First-principles data

Task: estimate the r2SCAN+rVV10 result for initially bare Pt(111), after adsorbing 3.7 Br per nm² (0.80 nm² cell) (remark: r2SCAN+rVV10's magnetism here may be an artefact).
Answer: initial mean Bader charge of surface Pt later bonded to 1 added Br -0.05 e, q_Pt from Bader analysis, averaged over surface Pt with 1 bonded added Br, after modification 0.03 e, ⟨d(Pt–Pt)⟩ of the intact back bonds before modification for surface Pt bonded to 1 of the added Br atoms 2.782 Å and mean Pt–Pt back-bond length after modification, intact back bonds of surface Pt bonded to 1 added Br 2.788 Å

Q: What does r2SCAN+rVV10 give for HBr-covered AlN(10-10) (2.2 HBr/nm², initially bare) (0.93 nm² surface cell)?
A: The initial mean Bader charge of surface N later bonded to 1 added H is -2.42 e, the q_N from Bader analysis, averaged over surface N with 1 bonded added H, after modification is -2.09 e, the initial mean bond distance to back-bonded Al neighbours, intact bonds, for surface N that takes up 1 added H is 1.804 Å and the post-modification average N–Al back-bond distance (unbroken bonds) at surface N sites with 1 added H is 1.879 Å.

Task: estimate the r2SCAN+rVV10 result for initially bare Si(100), with buckled dimers (p(2×2)), after adsorbing 13.5 Br per nm² (1.18 nm² cell) (remark: a rebuilt layer, which a real surface needn't reach).
Answer: initial mean Bader charge of surface Si later bonded to 1 added Br -0.17 e, q_Si from Bader analysis, averaged over surface Si with 1 bonded added Br, after modification 0.55 e, ⟨d(Si–Si)⟩ of the intact back bonds before modification for surface Si bonded to 1 of the added Br atoms 2.355 Å and mean Si–Si back-bond length after modification, intact back bonds of surface Si bonded to 1 added Br 2.355 Å

Q: What does r2SCAN+rVV10 give for initially bare Ru(0001), after adsorbing 1.3 F per nm² (0.76 nm² cell)?
A: The initial mean Bader charge of surface Ru later bonded to 1 added F is -0.06 e, the q_Ru from Bader analysis, averaged over surface Ru with 1 bonded added F, after modification is 0.13 e, the ⟨d(Ru–Ru)⟩ of the intact back bonds before modification for surface Ru bonded to 1 of the added F atoms is 2.656 Å and the mean Ru–Ru back-bond length after modification, intact back bonds of surface Ru bonded to 1 added F is 2.665 Å.

Q: What does r2SCAN+rVV10 give for F-substituted, OH-terminated amorphous InGaZnO4 (rearranged, 5.2 OH nm⁻² replaced) (1.16 nm² surface cell) (remark: one patch of a glass that a learned potential made)?
A: The initial mean Bader charge of surface Ga later bonded to 1 added F is 1.96 e, the q_Ga from Bader analysis, averaged over surface Ga with 1 bonded added F, after modification is 2.00 e, the initial mean bond distance to back-bonded O neighbours, intact bonds, for surface Ga that takes up 1 added F is 1.887 Å and the post-modification average Ga–O back-bond distance (unbroken bonds) at surface Ga sites with 1 added F is 1.879 Å.

Task: estimate the r2SCAN+rVV10 result for the clean (110) surface of rutile-phase TiO2 following HF adsorption to a coverage of 1.7 molecules/nm² (1.15 nm² surface cell) (remark: a rebuilt layer, which a real surface needn't reach; sensitive to the slab's thickness).
Answer: initial mean Bader charge of surface Ti later bonded to 1 added F 2.33 e, q_Ti from Bader analysis, averaged over surface Ti with 1 bonded added F, after modification 2.38 e, initial mean bond distance to back-bonded O neighbours, intact bonds, for surface Ti that takes up 1 added F 1.978 Å and post-modification average Ti–O back-bond distance (unbroken bonds) at surface Ti sites with 1 added F 1.967 Å

Task: estimate the r2SCAN+rVV10 result for O adsorbed on clean Al(110), coverage 1.1 nm⁻² (0.90 nm² surface cell).
Answer: initial mean Bader charge of surface Al later bonded to 1 added O -0.02 e, q_Al from Bader analysis, averaged over surface Al with 1 bonded added O, after modification 0.69 e, ⟨d(Al–Al)⟩ of the intact back bonds before modification for surface Al bonded to 1 of the added O atoms 2.801 Å and mean Al–Al back-bond length after modification, intact back bonds of surface Al bonded to 1 added O 2.834 Å

Q: What does r2SCAN+rVV10 give for a rearranged form of bare C54-TiSi2(001), after adsorbing 5.1 H per nm² (1.57 nm² surface cell)?
A: The initial mean Bader charge of surface Si later bonded to 1 added H is -0.59 e, the q_Si from Bader analysis, averaged over surface Si with 1 bonded added H, after modification is 0.01 e, the mean length of the intact back bonds to Si, Ti before the modification (surface Si bonded to 1 H of the added atoms) is 2.521 Å and the mean length of the intact back bonds to Si, Ti after the modification (surface Si bonded to 1 H of the added atoms) is 2.569 Å.